DFT results

r2SCAN+U+rVV10 run on rubidium manganese tribromide (space group P63cm) finished: density = 4.11 g/cm³, energy above competing phases = -17 meV/atom [measured: RbMnBr3 (CsNiCl3 type, P63/mmc): density = 3.98 g/cm³ (298 K, pycnometry)]
r²SCAN run on GaMoNbC (space group P-3m1) finished: density = 8.12 g/cm³, energy above competing phases = 52 meV/atom, cohesive energy = 6.00 eV/atom, states at Fermi level = 0.46 per eV per atom
r²SCAN run on CoV3 (space group Pm-3n) finished: density = 7.15 g/cm³, energy above competing phases = -52 meV/atom, cohesive energy = 4.85 eV/atom, states at Fermi level = 0.50 per eV per atom
r²SCAN run on tantalum monoarsenide (space group I41md) finished: density = 12.25 g/cm³, energy above competing phases = -54 meV/atom, cohesive energy = 6.05 eV/atom, states at Fermi level = 0.05 per eV per atom